Calculated properties

Formula, Space group, System, Method, Remark, Result
Ba8La6H32Se, "R-3, #148", substitutional potassium impurity at the barium site, "the study of a defect (r2SCAN+rVV10, against HSE06's band edges)", -, formation energy of the dopant with the Fermi level at midgap 1.31 eV
BaLu2S4, Cmcm, -, r²SCAN, -, formation energy -2.40 eV per atom
Ti3NbTc4, I4/mmm, (112) surface, r²SCAN, -, surface energy σ 2.96 J/m2
Sc3TiTa4C8, "R-3m, #166", -, r²SCAN, -, G-modulus 203 GPa
Y4Al3Cr3F30, R-3, -, r²SCAN, -, formation energy -3.85 eV per atom
Cu2V4O11, C2/m, -, r2SCAN+U, -, formation energy -2.00 eV per atom
Mg5RhPd5Pb, "P4/mmm, #123", (001)-oriented surface, r²SCAN, -, surface energy σ 0.70 J/m2
AgIn3Se5, "P1, #1", -, r2SCAN+rVV10, -, cell volume per atom 27.9 Å3/atom
HfPO3N, "P4_1, #76", interstitial sodium, "the study of a defect (r2SCAN, against HSE06's band edges, with one trapped carrier's self-interaction removed)", -, "mid-gap defect formation energy in the most favourable chemical-potential limit 5.93 eV; formation energy of interstitial Na at mid-gap, referenced to elemental Na 3.32 eV"
CoGeTeO6, P-421m, -, r2SCAN+U, -, calculated band gap 0.49 eV
PtTa16Mo7O48, "Cm, #8", -, r2SCAN+U, the magnetic order is undecided, magnetic moment 0.11 μB/atom
Cd3Al7B12, "P-6m2, #187", -, r²SCAN, -, energy relative to competing phases 47 meV atom⁻¹